DFT results

When a stack of Al2O3 on In0.5Ga0.5As(110) (interface 1, the upper (110) face of In0.5Ga0.5As against Al2O3) is calculated with TASK (remark: one small model of the interface; the alloy is an ordered stand-in; the same calculation in HSE06 missed its lab check), the valence band offset (VBM of In0.5Ga0.5As less that of amorphous Al2O3) is 3.78 eV and the conduction band offset (CBM of amorphous Al2O3 less that of In0.5Ga0.5As) is 1.51 eV. When amorphous HfO2 on amorphous InGa3Zn2O8 (interface #1) is calculated with TASK (remark: one small model of the interface; the same calculation in HSE06 missed its lab check), the valence band offset (VBM of amorphous InGa3Zn2O8 less that of amorphous HfO2) is -0.42 eV and the conduction band offset (CBM of amorphous HfO2 less that of amorphous InGa3Zn2O8) is 3.03 eV. We ran HSE06+D3(BJ) on a stack of amorphous HfO2 on monolayer WSe2 (interface #1) (remark: one small model of the interface; this method missed its lab check) and found that its valence band offset (VBM of monolayer WSe2 less that of amorphous HfO2) is 2.36 eV and its conduction band offset (CBM of amorphous HfO2 less that of monolayer WSe2) is 1.44 eV. When coherently strained Al0.25Ga0.75N on GaN(0001) (interface 1: Al0.25Ga0.75N/GaN(0001), Ga-face GaN) is calculated with r²SCAN (remark: the alloy is an ordered stand-in; the same calculation in HSE06 missed its lab check), the valence band offset (VBM of GaN less that of Al0.25Ga0.75N) is 0.21 eV. We ran HSE06 on a stack of SiO2 on the polar faces of 4H-SiC (interface 2, the C face, (000-1), of 4H-SiC against SiO2) (remark: one small model of the interface; this method missed its lab check) and found that its valence band offset (VBM of 4H-SiC less that of amorphous SiO2) is 2.34 eV and its conduction band offset (CBM of amorphous SiO2 less that of 4H-SiC) is 1.99 eV. We ran r²SCAN+rVV10 on a heterobilayer with HfSe2 on top of polar CuInP2Se6 (polar layer strained into a √3×√3 on 1×1 coincidence cell at 30° rotation, its side without copper facing HfSe2 and its dipole pointing the opposite way) (remark: not checked against measurements) and found that its valence band offset (HfSe2's edge minus the polar layer's) is 0.199 eV, its valence band edge of HfSe2 relative to the vacuum below the polar layer is -5.505 eV, its conduction band offset (HfSe2's edge minus the polar layer's) is -0.196 eV and its conduction band edge of HfSe2 relative to the vacuum below the polar layer is -4.574 eV. We ran HSE06 on a stack of amorphous Al2O3 on amorphous In3GaZn2O8 (interface 2) (remark: one small model of the interface; this method missed its lab check) and found that its valence band offset (VBM of amorphous In3GaZn2O8 less that of amorphous Al2O3) is 0.51 eV and its conduction band offset (CBM of amorphous Al2O3 less that of amorphous In3GaZn2O8) is 2.66 eV. When a stack of h-BN on monolayer MoS2 (interface #2) is calculated with TASK (remark: the same calculation in HSE06 missed its lab check), the valence band offset (VBM of monolayer MoS2 less that of h-BN) is 0.23 eV and the conduction band offset (CBM of h-BN less that of monolayer MoS2) is 3.89 eV.